First-principles data

cubic FeO$_{3}$Sr was studied in DFT-HSE06, where its density of states within about 0.4 eV of the Fermi level equals 0.079 states/eV per atom, its spin polarisation near the Fermi level equals 98.79 % and its largest spin moment on one atom equals 3.631 μB. As measured, it has an ordered moment of 2.7 μB (cubic perovskite, for Fe, 77 K, stoichiometric, helical order). Within BEEF-vdW, orthorhombic Al$_{4}$Ga$_{3}$MgSr$_{2}$ (C222) is found to have a density of states within about 0.4 eV of the Fermi level of 0.282 states/eV per atom. Within DFT-PBEsol, neutral Rh on the Ti site in tetragonal MgRh$_{3}$Ti$_{2}$ (P4/mmm) (calculated in a cell of 24 atoms) is found to have a density of states within about 0.4 eV of the Fermi level of 0.626 states/eV per atom. A neutral N interstitial defect in rhombohedral GaS$_{3}$Te$_{4}$Y$_{8}$ (R-3m) (calculated in a cell of 32 atoms) was studied in vdW-DF, where its density of states within about 0.4 eV of the Fermi level equals 0.387 states/eV per atom. Within DFT-HSE06, cubic NbRhRuSc (F-43m) is found to have a density of states within about 0.4 eV of the Fermi level of 0.670 states/eV per atom. La2PdCu3Ge4 (P-4m2) was studied in DFT-HSE06, where its density of states within about 0.4 eV of the Fermi level equals 0.335 states/eV per atom. Within v2-sregTM, a neutral missing In atom in tetragonal InPtRh$_{2}$ (I4/mmm) (calculated in a cell of 32 atoms) is found to have a density of states within about 0.4 eV of the Fermi level of 1.127 states/eV per atom. A neutral Ag-on-Sn antisite (site 2 of 3) in La2Ag3CuSn4 (P-4m2) (30-atom cell) was studied in vdW-DF2, where its density of states within about 0.4 eV of the Fermi level equals 0.430 states/eV per atom. Within DFT-r2SCAN, tetragonal PbY$_{2}$Zn$_{2}$ (P4/mbm) is found to have a density of states within about 0.4 eV of the Fermi level of 0.476 states/eV per atom. A neutral O interstitial in TbRuGa3 (Pm-3m) (30-atom cell) was studied in DFT-PBEsol, where its density of states within about 0.4 eV of the Fermi level equals 1.258 states/eV per atom, its spin polarisation near the Fermi level equals -66.73 %, its net spin moment of the cell equals 35.52 μB and its largest spin moment on one atom equals 5.903 μB. Within DFT-PBEsol, a Cd-for-Co substitution (14-fold site) in gamma′-Co$_{4}$N (dopant: Cd, 12.5%) is found to have a density of states within about 0.4 eV of the Fermi level of 1.125 states/eV per atom, a spin polarisation near the Fermi level of -48.17 %, a net spin moment of the cell of 6.489 μB and a largest spin moment on one atom of 1.748 μB. Within DFT-PBEsol, orthorhombic Cr$_{3}$Fe$_{2}$Ir$_{4}$ (Immm) (remark: not the ground state; doubtful) is found to have a density of states within about 0.4 eV of the Fermi level of 1.143 states/eV per atom, a spin polarisation near the Fermi level of -12.09 %, a shear modulus (Hill average) of 147.3 GPa, a Young's modulus (Hill average) of 359.8 GPa, a highest zone-centre vibration of the computed cell of 269.9 cm⁻¹ and a largest spin moment on one atom of 2.094 μB. Within HSEsol, an Ag-for-Rh substitution in trigonal Cu$_{2}$Rh (P-3m1) (substituted fraction x = 1/9) is found to have a density of states within about 0.4 eV of the Fermi level of 0.390 states/eV per atom. Within OFR2, monoclinic C$_{4}$CrMo$_{5}$N$_{6}$Ta$_{4}$ (Cm) (middle pair) is found to have a density of states within about 0.4 eV of the Fermi level of 0.204 states/eV per atom, a spin polarisation near the Fermi level of 16.64 %, a net spin moment of the cell of 1.495 μB and a largest spin moment on one atom of 1.935 μB. A Nb-for-W substitution (site 1 of 2) in orthorhombic MoTe$_{8}$VW$_{2}$ (Pmm2) (substituted fraction x = 1/4) was studied in MS-B86bl, where its density of states within about 0.4 eV of the Fermi level equals 0.366 states/eV per atom, its spin polarisation near the Fermi level equals -17.03 %, its net spin moment of the cell equals 2.904 μB and its largest spin moment on one atom equals 1.258 μB. Neutral Pd on the Mg site in trigonal Ga$_{2}$Mg$_{3}$PdY$_{3}$ (P31m) (calculated in a cell of 27 atoms) was studied in DFT-PBEsol, where its density of states within about 0.4 eV of the Fermi level equals 0.797 states/eV per atom.